DFT results

crystal & symmetry & case & functional & remark & calculated bandgap of the photodiode absorber [eV] \\
\hline
ZnHgAsBr & #33 & wavelength: 355, thickness: 2000, diameter: 80, bias: 5, gap: HSE06, bands: semilocal & HSE06, with r2SCAN's spin-orbit correction & - & 2.83 \\
Al$_2$GaZn$_4$Au$_3$Li$_{10}$As$_{10}$ & #5 & - & HSE06, with r2SCAN's spin-orbit correction & - & 0.90 \\
CeHf7O16 & P-1 & - & HSE06, with r2SCAN's spin-orbit correction & - & 3.75 \\
AlInMgTe$_4$ & #82 & wavelength: 430, thickness: 400, diameter: 20, bias: 0.8, gap: HSE06, bands: semilocal & HSE06, with r2SCAN's spin-orbit correction & - & 1.94 \\
GaNdSrGeO$_6$ & #2 & wavelength: 248, thickness: 2000, diameter: 50, bias: 3, gap: HSE06, bands: semilocal & HSE06, without spin-orbit coupling & 4f levels left out & 4.29 \\
Hf$_3$ON$_3$Cl & #166 & wavelength: 248, thickness: 2000, diameter: 50, bias: 3, gap: HSE06, bands: semilocal & HSE06, with r2SCAN's spin-orbit correction & - & 2.95 \\
CuBS$_2$ & #33 & wavelength: 355, thickness: 2000, diameter: 80, bias: 5, gap: HSE06, bands: semilocal & HSE06, without spin-orbit coupling & - & 3.30 \\
CaSiTeO$_6$ & #149 & wavelength: 193, thickness: 2000, diameter: 80, bias: 5, gap: HSE06, bands: semilocal & HSE06, with r2SCAN's spin-orbit correction & - & 5.47 \\
SnCd$_4$Ge$_2$SiAs$_8$ & #3 & - & HSE06, with r2SCAN's spin-orbit correction & - & 0.63 \\
HgGeSe$_3$ & #17 & wavelength: 980, thickness: 1500, diameter: 20, bias: 2, gap: HSE06, bands: hse06, shift: -0.5 & HSE06, with r2SCAN's spin-orbit correction and a shift set by hand & with an input set by hand & 1.01 \\
Ga$_5$P$_3$Se$_3$ & #7 & - & HSE06, with r2SCAN's spin-orbit correction & - & 2.02 \\
Sn$_2$Cs$_2$O$_3$ & #199 & wavelength: 355, thickness: 2000, diameter: 50, bias: 3, gap: HSE06, bands: semilocal & HSE06, with r2SCAN's spin-orbit correction & - & 2.05 \\
NaSbTeO$_6$ & #150 & wavelength: 248, thickness: 2000, diameter: 80, bias: 5, gap: HSE06, bands: semilocal & HSE06, with r2SCAN's spin-orbit correction & - & 3.33 \\
Si$_{11}$As$_4$ & #216 & wavelength: 850, thickness: 600, diameter: 5, bias: 1.2, gap: HSE06, bands: hse06 & HSE06, with r2SCAN's spin-orbit correction & - & 1.04 \\
Se$_8$S & #5 & wavelength: 580, thickness: 500, diameter: 5, bias: 0, gap: HSE06, bands: semilocal, shift: 0.2 & HSE06, with r2SCAN's spin-orbit correction and a shift set by hand & with an input set by hand & 1.70 \\
ZrSnO4 & P2/c & wavelength: 193, thickness: 1200, diameter: 40, bias: 3, gap: HSE06, bands: semilocal & HSE06, with r2SCAN's spin-orbit correction & - & 4.13 \\
SnMgN$_2$ & #83 & wavelength: 470, thickness: 500, diameter: 20, bias: 1.2, gap: HSE06, bands: semilocal & HSE06, with r2SCAN's spin-orbit correction & - & 2.08 \\
CeRaN$_2$ & #8 & wavelength: 850, thickness: 1500, diameter: 20, bias: 2, gap: HSE06, bands: hse06 & HSE06, with r2SCAN's spin-orbit correction & - & 1.07 \\
ZnHg$_4$Br$_{10}$ & #166 & wavelength: 355, thickness: 2000, diameter: 50, bias: 3, gap: HSE06, bands: semilocal, shift: 0.22 & HSE06, with r2SCAN's spin-orbit correction and a shift set by hand & with an input set by hand & 2.85 \\
Ga$_2$ZnSiAs$_4$ & #121 & wavelength: 681, thickness: 600, diameter: 5, bias: 1.2, gap: HSE06, bands: hse06 & HSE06, with r2SCAN's spin-orbit correction & - & 1.61 \\
ZnIn2S4 & I-4 & - & HSE06, with r2SCAN's spin-orbit correction & - & 2.65 \\
Mg$_2$TlSbO$_6$ & #2 & - & HSE06, with r2SCAN's spin-orbit correction & - & 2.83 \\
Ti2N2ICl & Pmma & wavelength: 850, thickness: 1500, diameter: 30, bias: 3, gap: HSE06, bands: hse06 & HSE06, with r2SCAN's spin-orbit correction & - & 0.84 \\
perovskite SrHfS3 & Pnma & wavelength: 355, thickness: 2000, diameter: 80, bias: 5, gap: HSE06, bands: semilocal & HSE06, with r2SCAN's spin-orbit correction & - & 2.21 \\
V$_2$O$_5$ & #85 & wavelength: 248, thickness: 2000, diameter: 80, bias: 5, gap: HSE06, bands: semilocal & HSE06, without spin-orbit coupling & - & 2.56 \\
α-SnS & #62 & wavelength: 580, thickness: 500, diameter: 5, bias: 0, gap: HSE06, bands: semilocal & HSE06, with r2SCAN's spin-orbit correction & - & 1.34 \\
Se$_2$S & #5 & wavelength: 580, thickness: 500, diameter: 5, bias: 0, gap: HSE06, bands: semilocal & HSE06, with r2SCAN's spin-orbit correction & - & 2.03 \\
tolovkite (IrSbS) & P213 & wavelength: 355, thickness: 2000, diameter: 80, bias: 5, gap: HSE06, bands: semilocal & HSE06, with r2SCAN's spin-orbit correction & - & 2.08 \\
Mg2Al2C2S & R-3m & wavelength: 300, thickness: 2000, diameter: 50, bias: 3, gap: HSE06, bands: semilocal & HSE06, without spin-orbit coupling & - & 2.50 \\
ZrGe$_2$N$_4$ & #166 & wavelength: 355, thickness: 2000, diameter: 50, bias: 3, gap: HSE06, bands: semilocal & HSE06, with r2SCAN's spin-orbit correction & - & 2.59 \\
IrP2 & Fdd2 & wavelength: 630, thickness: 600, diameter: 10, bias: 0.5, gap: HSE06, bands: semilocal, shift: -0.037 & HSE06, with r2SCAN's spin-orbit correction and a shift set by hand & with an input set by hand & 1.05 \\
Ga$_2$In$_2$AsP$_3$ & #5 & wavelength: 670, thickness: 2000, diameter: 20, bias: 3, gap: HSE06, bands: semilocal & HSE06, with r2SCAN's spin-orbit correction & - & 1.60 \\